| compound | symmetry | method | density of electronic states g(E) within roughly 0.2 eV on either side of the Fermi level [states/eV per atom] |
|---|---|---|---|
| CdHfRh4Zn2 | P4/mmm | LAK | 0.339 |